DFT results

cleavage of the As(SiH3)2–SiH3 bond in gas-phase As(SiH3)3
functional: ωB97M-V//ωB97X-D3(BJ)
remark: not checked against measurements
ΔE_diss(0 K): 2.89 eV

amorphous SiO2 surface model (OH coverage = 4.1 nm⁻²), band of the bend of OH bonded to Si (mixed with the Si-O stretch of OH bonded to Si; motion of the slab's own bonds; the 2nd highest in wavenumber of 4 such; one mode per cell) at the reacting site before the step O-H* + SiMe2(NMe2)2 → O-SiMe(NMe2)2* + CH4, cell covering 1.5 square nanometres
functional: r2SCAN+rVV10
remark: one small patch, and a learned potential made the glass
proportion of the band due to the named motion: 43 %

wurtzite gallium mononitride in P6_3mc, iron–vacancy defect pair (FeGa–VN), charge 0, spin 2, about Cs symmetry, nucleus: Ga with 4 N at 1.91 to 1.96 Å, 3.21 Å from the atom with the most spin, mean of 2 alike
functional: DD-PBE0 on HSE06 geometries
e²qQ/h for ⁶⁹Ga: -9.20 MHz
∫(ρ↑ − ρ↓) dV over the atom's Voronoi cell: 0.006 electrons

HfF4(100) with one added HfF4 unit, ligand transfer F* + HCl → Cl* + HF, which hands Cl to the added Hf atom (originally bonded to 6 F), 1.52 nm² cell
functional: r2SCAN+rVV10
d(Cl–Hf) of the new bond in the product: 2.33 Å

EtSH adsorbed on Mo(110), with half a layer of O in threefold hollows (2×1), associative (non-dissociative) adsorption at 0.89 nm⁻²
functional: vdW-DF2
remark: at best metastable, as a reacted form is lower in r2SCAN+rVV10
min. d(S–Mo), adsorbate S to surface Mo: 2.76 Å

substitutional W at the Al site 4.4 Å below the Al/Ir-terminated IrAl(110) surface
functional: BEEF-vdW on rescaled rev-vdW-DF2 geometries
remark: the same calculation in rev-vdW-DF2 missed its lab check on pure metals
substitution energy E_sub (W on the Al site, elemental solid reference states): 3.29 eV

CH adsorbed on Ir(111), 1.03 nm² of surface per periodic cell
functional: rev-vdW-DF2
mean energy of formation per adsorbate from CH4(g) and H2(g) at 1.0 per nm²: 0.41 eV
mean energy of formation per adsorbate from CH4(g) and H2(g) at 3.9 per nm²: 0.51 eV
mean energy of formation per adsorbate from CH4(g) and H2(g) at 5.8 per nm²: 0.59 eV
mean energy of formation per adsorbate from CH4(g) and H2(g) at 7.8 per nm²: 0.67 eV
mean energy of formation per adsorbate from CH4(g) and H2(g) at 9.7 per nm²: 0.75 eV
mean energy of formation per adsorbate from CH4(g) and H2(g) at 11.6 per nm²: 0.86 eV

freestanding (100)-oriented rutile TiO2 (P42/mnm) film 6 cation layers thick, +2% equibiaxial strain, adsorbate-free
functional: r2SCAN+rVV10
remark: not checked against measurements
magnitude of the in-plane cation–anion polar displacement at the film center: 0.121 Å
magnitude of the out-of-plane cation–anion polar displacement at the film center: 0.000 Å

reactant complex of the gas-phase protolysis WH2Cp2 + HCl → WH2CpCl + CpH, spin singlet
functional: PW6B95-D3(BJ)//ωB97X-D3(BJ)
remark: not checked against measurements
enthalpy minus the summed enthalpies of the isolated reactants, all at 298 K: -33.6 kJ mol⁻¹

amorphous InGaZnO4 of low density (4.75 g/cm³), In atom (neighbours O at 2.01, 2.07, 2.14, 2.16 and 2.36 Å; nearest metal Ga at 3.29 Å; 4.99 Å from the defect) at an O vacancy (charge +1; the missing O was bonded to 1 In and 2 Ga; nearest metals Ga at 1.9 Å, In at 2.2 Å, Ga at 2.6 Å, Zn at 3.2 Å and Zn at 3.3 Å)
functional: HSE06 on r2SCAN geometries
remark: not checked against measurements; a learned potential made the glass; this method's Ga and In couplings were 30 to 70% too small in two measured radicals; the isotropic part lacks core polarization; this form is never the stable one in HSE06
isotropic hyperfine constant A_iso of ¹¹⁵In: 157 MHz
¹¹⁵In hyperfine coupling tensor principal component (smallest in magnitude): 153 MHz
¹¹⁵In hyperfine interaction along the principal axis of second-strongest coupling: 154 MHz
¹¹⁵In hyperfine coupling tensor principal component (largest in magnitude): 165 MHz

amorphous Si3N4 film surface with NH2 and NH site densities of 4.3 and 4.3 nm⁻², respectively, reaction [C6H4N3]* + Ru(EtCp)2 → EtCp* + [C6H4N3]Ru(EtCp) (Ru(EtCp)2 = bis(ethylcyclopentadienyl)ruthenium) at a full inhibitor layer of benzotriazole (bound by benzotriazole + NH2* → C6H4N3* + NH3; 3.4 per nm²), supercell area 1.16 nm², p_gas = 10 Pa
functional: transition-state theory on rev-vdW-DF2//r2SCAN+rVV10
remark: not checked against measurements; from a constrained structure, not a true saddle; its edge-sharing tetrahedra may be unusually reactive; one patch of a glass that a learned potential made; the slab has a lower form; with estimated vibrations
log k (base 10, k in s⁻¹) for the surface reaction from the adsorbed state at 250 °C: -68.5

Cl⁻ + ZrBr3⁺ ion-pair channel of gas-phase ZrClBr3 under electron impact
functional: B2GP-PLYP-D3(BJ)//ωB97X-D3(BJ)
remark: not checked against measurements
thermodynamic threshold energy at 0 K: 9.03 eV

SiH2Cl2 adsorbed on the Co/Si termination of CoSi2(110)
functional: detailed balance with unit sticking on r2SCAN+rVV10//rev-vdW-DF2
remark: the same calculation in rev-vdW-DF2 missed its lab check on binding energies; some starts fell apart, so it may be short-lived
log10 of the desorption rate constant in s⁻¹ at 200 °C: 11.5
log10 of the desorption rate constant in s⁻¹ at 300 °C: 12.2
log10 of the desorption rate constant in s⁻¹ at 400 °C: 12.6

hexagonal aluminium nitride in P6_3mc, extrinsic-type stacking fault on the (0001) plane
functional: HSE06 on r2SCAN geometries
remark: not checked against measurements
planar fault energy: 349 mJ/m²

SiMe3(NEt2) adsorbed on hydroxylated monoclinic HfO2(-111), with 2.3 terminal OH and 2.3 bridging OH per nm², associative (non-dissociative) adsorption at 0.76 nm⁻²
functional: RPBE-D3//r2SCAN+rVV10
remark: not checked against measurements
adsorption energy (negative if bound): -0.94 eV

reaction Ti(CH3)CpCl2* + H* → TiCpCl2* + CH4* on Al-terminated Al3Ti(110)
functional: harmonic transition-state theory on r2SCAN+rVV10//rev-vdW-DF2
remark: the same calculation in rev-vdW-DF2 missed its lab check on barriers; the barrier may be far too high, as the path may not begin at the reactant's lowest pose
log10 of the forward reaction rate per site in s⁻¹ at unit coverages and 200 °C: 1.7
log10 of the forward reaction rate per site in s⁻¹ at unit coverages and 300 °C: 3.8
log10 of the forward reaction rate per site in s⁻¹ at unit coverages and 400 °C: 5.2